compound & symmetry & theory & mean imaginary dielectric constant ε₂ due to interband transitions at wavelengths of 800 to 2500 nm \\
\hline
intermetallic Hf3Ni12Sn & P4/mmm & DFT-r2SCAN & 34 \\
Y3SbAs2 & Immm & r2SCAN+rVV10 & 7.2 \\